Al4CON2 in I-42m; r2SCAN meta-GGA; ΔEf: -1.51 eV/atom
ordered Cd0.5Zn0.5P2 in Pc, no. 7, carriers: holes, per-atom: 0.1; r2SCAN meta-GGA; r2SCAN superconducting transition temperature at a doping of 0.1 holes per atom: 15.0 K; superconducting critical temperature Tc at a hole doping of 0.1 per atom (anisotropic theory, r2SCAN): 16.6 K; electron-phonon coupling strength calculated with r2SCAN at a hole concentration of 0.1 per atom: 1.09; ω_log (r2SCAN, 0.1 holes/atom): 16.2 meV
CdSb2Se2S2 in R-3m; r2SCAN+rVV10; cell volume per atom: 24.5 Å^3/atom
In2TeSe2 in I4_1md, no. 109; HSE06 hybrid DFT; calculated minimum direct energy gap: 2.20 eV
GaAsO4 in I41md; r2SCAN meta-GGA; volumetric mass density: 6.05 g/cm^3; crystal binding energy relative to isolated atoms: 4.44 eV/atom [observed: GaAsO4 (hexagonal, P3121): density = 4.2 g/cm³]
ScTa2C3 in Immm; r2SCAN meta-GGA; B0: 282 GPa
Hf3Ge in P4_2/n, no. 86, gap: HSE06; Meep, on r2SCAN; mask's best-focus shift between two pitches: 5.8 nm; photomask dense-line image contrast: 96.7 %
ordered NaIn0.5Ga0.5Sn2 in I-42d, no. 122; r2SCAN meta-GGA; ΔEf: -0.21 eV/atom
MnInAlS4 in I-4; r2SCAN, with HSE06's ε∞; static dielectric constant κ: 7.8
HfSn2SeS3 in Pnma; r2SCAN+rVV10; ΔEf: -1.01 eV/atom
Zn5O4S in P6_3/mmc, no. 194; r2SCAN meta-GGA; shear modulus: 49 GPa; E-modulus: 132 GPa
(11-20) Hg5Ba surface in P6/mmm, no. 191; DFT (PBEsol); surface energy σ: 0.42 J m⁻²
SnCdYSbO7 in Imma, no. 74, wavelength: 248, thickness: 2000, diameter: 50, bias: 3, gap: G0W0, bands: semilocal; a photodiode's simulation (drift-diffusion, with G0W0's gap and AMSET on r2SCAN's bands); photodiode 3 dB bandwidth: 2.64 GHz; QE at 248 nm: 96 %; η × f_3dB: 2.55 GHz; photocurrent density at saturation: 298.1 A/cm²
ScGe2SbTe6 in R3, no. 146, temperature: 300; r2SCAN+rVV10; largest eigenvalue of κ_lat (r2SCAN, phonon BTE, T = 300 K): 4.09 W m⁻¹ K⁻¹; r2SCAN-BTE orientationally averaged lattice thermal conductivity at 300 K in the isotopically pure limit: 3.11 W m⁻¹ K⁻¹; four-phonon (4ph) share of scattering among the phonons responsible for heat transport at 300 K from the Peierls–Boltzmann equation in r2SCAN: 7.0 %; Λ at κ_cum/κL = 0.5 (r2SCAN phonon BTE, 300 K): 60.3 nm; κL along a at 300 K (BTE, r2SCAN): 4.09 W m⁻¹ K⁻¹; b-axis κl at T = 300 K obtained by solving the BTE with the r²SCAN functional: 4.09 W m⁻¹ K⁻¹
Ta2MoO6 in P42/mnm; HSE06, on the structure from r2SCAN; ε_inf: 7.93
Bi3Pr3Li6Te4O24 in I4_132, no. 214; r2SCAN meta-GGA; shear modulus: 57 GPa; E-modulus: 148 GPa
GaCdCs3O4 in P2_12_12_1, no. 19, temperature: 300; r2SCAN meta-GGA; phonon thermal conductivity along the c axis at 300 K from r2SCAN Boltzmann transport calculations: 0.49 W m⁻¹ K⁻¹
ordered K0.5Na0.5SbSe2 in P1, no. 1; r2SCAN+rVV10; cell volume per atom: 30.3 Å^3/atom
V3TiB4 in Pmm2, no. 25; phonons alone in r2SCAN, at 300 K; r2SCAN electron mean free path at 300 K: 11.5 nm
YReBeB3 in Pbam; r2SCAN meta-GGA; B0: 202 GPa
WHgS2 in P-3m1, no. 164; r2SCAN+rVV10; B0: 51 GPa
half-Heusler MgLiP; DD-r2SCANH; smallest vertical gap relative to the band gap Eg, both from DD-r2SCANH: 1.31 eV
In14O15 in Cm; r2SCAN meta-GGA; cell volume per atom: 18.0 Å^3/atom
PtI2 in Pnnm; r2SCAN meta-GGA; ΔEf: -0.18 eV/atom [observed: PtI2 (phase not stated): formation enthalpy = -16.7 kJ/mol (298 K)]
Mg3La5N7 in P6_3/mmc, no. 194; Meep, on r2SCAN with the gap of HSE06; WGP extinction ratio at 193 nm: 35.7 dB; wire-grid polarizer transmittance at 193 nm: 25 %
MnCN2 in P6_3/mmc, no. 194; r2SCAN meta-GGA; maximum local magnetic moment: 4.17 μ_B; saturation magnetic polarisation Js: 0.00 T; energy of the lowest non-ferromagnetic order relative to the ferromagnetic state: -110 meV per magnetic atom
Bi3SbTe6 in P2_1/m, no. 11; r2SCAN+rVV10; volumetric mass density: 7.07 g/cm^3; E_hull (compound itself excluded from the hull): 43 meV atom⁻¹; crystal binding energy relative to isolated atoms: 2.74 eV/atom
Lu2AsTe in R-3m, no. 166; G0W0 from r2SCAN; inelastic lifetime τ of 2 eV electrons in the G0W0 approximation: 6.8 fs; single-shot GW inelastic MFP of excited electrons at 2 eV: 3.1 nm; single-shot GW inelastic MFP of excited electrons at 5 eV: 0.8 nm; τh at 2 eV (G₀W₀): 20.5 fs; hot-hole inelastic mean free path λh at 2 eV from one-shot GW: 10.6 nm
ordered Cd0.25Zn0.75Se in Pmn2_1, no. 31; r2SCAN+rVV10; volumetric mass density: 5.44 g/cm^3; E_hull (compound itself excluded from the hull): 8 meV atom⁻¹; crystal binding energy relative to isolated atoms: 2.94 eV/atom
TaWC2 in P-6m2; r2SCAN meta-GGA; volumetric mass density: 14.77 g/cm^3; E_hull (compound itself excluded from the hull): 221 meV atom⁻¹; crystal binding energy relative to isolated atoms: 8.00 eV/atom; density of states at the Fermi level: 0.43 per eV per atom
ZrLu2O5 in Cmc2_1, no. 36; r2SCAN0; ΔEf: -3.86 eV/atom
Be2Ge3O8 in P2_1/c, no. 14; r2SCAN meta-GGA; B0: 203 GPa